Simulation summary

| formula | space group | method | result |
|---|---|---|---|
| intermetallic MgZr5Co6 | Immm | r²SCAN | zz component of the Mg electric-field-gradient tensor in its principal axis system -0.19 ×10²¹ V/m²; η_Q(Mg) 0.25; magnitude of the Mg quadrupole coupling constant 0.935 MHz; highest Mg NQR frequency 0.277 MHz |
| NaMnI4 (sodium manganese iodide) | C2/m | r2SCAN+U+rVV10 | zz component of the Na electric-field-gradient tensor in its principal axis system 0.33 ×10²¹ V/m²; η_Q(Na) 0.86; magnitude of the Na quadrupole coupling constant 0.825 MHz; highest Na NQR frequency 0.460 MHz; zz component of the Mn electric-field-gradient tensor in its principal axis system -1.38 ×10²¹ V/m²; η_Q(Mn) 0.39 |
| MgIr4Zn2Ge (magnesium iridium zinc germanide) | P4/mmm | r²SCAN | zz component of the Mg electric-field-gradient tensor in its principal axis system -0.16 ×10²¹ V/m²; η_Q(Mg) 0.00; magnitude of the Mg quadrupole coupling constant 0.756 MHz; highest Mg NQR frequency 0.227 MHz; zz component of the Ge electric-field-gradient tensor in its principal axis system 0.73 ×10²¹ V/m²; η_Q(Ge) 0.00 |
| Sr2Pt4Ga3Sb (strontium platinum gallium antimonide) | P-4m2 | r²SCAN | zz component of the Sr electric-field-gradient tensor in its principal axis system 1.47 ×10²¹ V/m²; η_Q(Sr) 0.94; magnitude of the Sr quadrupole coupling constant 10.8 MHz; highest Sr NQR frequency 1.66 MHz; zz component of the Sb electric-field-gradient tensor in its principal axis system -11.8 ×10²¹ V/m²; η_Q(Sb) 0.00 |
| BaAg2TeSe4 | I222 | r2SCAN+rVV10 | zz component of the Te electric-field-gradient tensor in its principal axis system -3.28 ×10²¹ V/m²; η_Q(Te) 0.75; zz component of the Se electric-field-gradient tensor in its principal axis system 26.4 ×10²¹ V/m²; η_Q(Se) 0.86 |
| ScTi2Pt2In3 | Amm2 | r²SCAN | zz component of the Sc electric-field-gradient tensor in its principal axis system 3.85 ×10²¹ V/m²; η_Q(Sc) 0.57; magnitude of the Sc quadrupole coupling constant 20.5 MHz; highest Sc NQR frequency 4.24 MHz; zz component of the Ti electric-field-gradient tensor in its principal axis system 3.05 ×10²¹ V/m²; η_Q(Ti) 0.32 |
| Tl2ReOCl5 | I4mm | r2SCAN+rVV10 | zz component of the Tl electric-field-gradient tensor in its principal axis system 5.33 ×10²¹ V/m²; η_Q(Tl) 0.70; zz component of the Re electric-field-gradient tensor in its principal axis system 19.4 ×10²¹ V/m²; η_Q(Re) 0.00; magnitude of the Re quadrupole coupling constant 912 MHz; highest Re NQR frequency 274 MHz |
| BaAu11Sn | C2/m | r²SCAN | zz component of the Ba electric-field-gradient tensor in its principal axis system -3.12 ×10²¹ V/m²; η_Q(Ba) 0.01; magnitude of the Ba quadrupole coupling constant 17.8 MHz; highest Ba NQR frequency 8.91 MHz; zz component of the Sn electric-field-gradient tensor in its principal axis system -14.3 ×10²¹ V/m²; η_Q(Sn) 0.66 |
| intermetallic Nb6MoCo | I4/mmm | r²SCAN | zz component of the Mo electric-field-gradient tensor in its principal axis system -10.4 ×10²¹ V/m²; η_Q(Mo) 0.00; magnitude of the Mo quadrupole coupling constant 5.55 MHz; highest Mo NQR frequency 1.67 MHz; zz component of the Co electric-field-gradient tensor in its principal axis system -0.81 ×10²¹ V/m²; η_Q(Co) 0.00 |
| YAsO3 | R-3 | r2SCAN+rVV10 | zz component of the O electric-field-gradient tensor in its principal axis system 8.78 ×10²¹ V/m²; η_Q(O) 0.13; magnitude of the O quadrupole coupling constant 5.44 MHz; highest O NQR frequency 1.63 MHz |
| intermetallic Ti4MoBi2 | I4/mcm | r²SCAN | zz component of the Ti electric-field-gradient tensor in its principal axis system 2.27 ×10²¹ V/m²; η_Q(Ti) 0.20; magnitude of the Ti quadrupole coupling constant 13.6 MHz; highest Ti NQR frequency 2.90 MHz; zz component of the Mo electric-field-gradient tensor in its principal axis system 7.64 ×10²¹ V/m²; η_Q(Mo) 0.00 |
| intermetallic YIrGa3 | P21/m | r²SCAN | zz component of the Y electric-field-gradient tensor in its principal axis system 5.76 ×10²¹ V/m²; η_Q(Y) 0.05 |
| Mg5MnCl12 (magnesium manganese chloride) | C2/m | r2SCAN+U+rVV10 | zz component of the Mn electric-field-gradient tensor in its principal axis system 0.90 ×10²¹ V/m²; η_Q(Mn) 0.00; magnitude of the Mn quadrupole coupling constant 7.21 MHz; highest Mn NQR frequency 2.16 MHz |
| Ag5ZnSb (silver zinc antimonide) | P4/mmm | r²SCAN | zz component of the Zn electric-field-gradient tensor in its principal axis system -1.30 ×10²¹ V/m²; η_Q(Zn) 0.00; magnitude of the Zn quadrupole coupling constant 3.83 MHz; highest Zn NQR frequency 1.15 MHz; zz component of the Sb electric-field-gradient tensor in its principal axis system 5.14 ×10²¹ V/m²; η_Q(Sb) 0.00 |
| NiPdAs (nickel palladium arsenide) | P-62m | r²SCAN | zz component of the Ni electric-field-gradient tensor in its principal axis system -1.30 ×10²¹ V/m²; η_Q(Ni) 0.46; magnitude of the Ni quadrupole coupling constant 5.09 MHz; highest Ni NQR frequency 2.63 MHz |
| Ca3Au4Ge2 (calcium gold germanide) | C2/m | r²SCAN | zz component of the Ge electric-field-gradient tensor in its principal axis system 11.6 ×10²¹ V/m²; η_Q(Ge) 0.24; magnitude of the Ge quadrupole coupling constant 54.9 MHz; highest Ge NQR frequency 9.11 MHz |